[HSE06] BiAgSeS [P3m1], on the lattice of YAgSeS: mean nearest-neighbour distance = 2.620 Å, average of the 6 shortest interatomic distances from the Bi site = 2.860 Å
[PBEsol] Cd3HgSTe3 [#156], ε_[11-20] = -0.5%, uniaxial: average volume per atom = 32 Å³/atom